DFT results

| Compound | Symmetry | System | Method | Strain-induced change in total energy [meV per atom] | σ_uniaxial (tensile > 0) [GPa] |
|---|---|---|---|---|---|
| orthorhombic SnK2As2 | Ibam, no. 72 | under uniaxial strain of +1.6% in the [010] direction | r2SCAN meta-GGA | 0.656 | 0.403 |